Simulation summary

Within r²SCAN, Si on N's site next to a vacancy of N in beta-Si3N4 [P63/m] (on the N site with 3 Si neighbours at a mean 1.73 Å and the N site with 3 Si neighbours at a mean 1.74 Å, net spin 0 μB at charge +2 and 1 μB at charge +1, in a metastable form at charge +1) (remark: this method missed its lab check) is found to have a (2+/1+) defect level above the top of the valence band of 2.15 eV and a (2+/1+) defect level below the bottom of the conduction band of 2.83 eV.
Within r²SCAN+rVV10//rev-vdW-DF2, the surface reaction Al(CH<sub>3</sub>CH(CH<sub>2</sub>)CH<sub>3</sub>)2(Me-amd)(ads) → Al(CH<sub>3</sub>CH(CH<sub>2</sub>)CH<sub>3</sub>)(Me-amd)(ads) + CH<sub>3</sub>CH(CH<sub>2</sub>)CH<sub>3</sub>(ads) on Al/Rh-terminated RhAl(110) (Me-amd: N,N'-dimethylacetamidinate) (remark: the same calculation in rev-vdW-DF2 missed its lab check) is found to have an activation barrier relative to the adsorbed reactant of 0.38 eV and an energy of the activated complex relative to the reactant in the gas phase of -1.96 eV.
Within rev-vdW-DF2, the reaction SiH2I2* → SiH2I* + I* on Si-terminated NbSi2(10-12) (remark: this method missed its lab check; it probably has a faster way to split) is found to have an energy of the activated complex relative to the reactant in the gas phase of -1.55 eV.
Within r²SCAN+rVV10, EtSH adsorbed on bare Cu2O(111) (coverage 0.81 per nm², intact) (remark: not checked against measurements; distant slab atoms move, so it may depend on the cell's size; the surface is metastable, as it has a lower form) is found to have a binding energy to the surface (negative if bound) of -1.65 eV.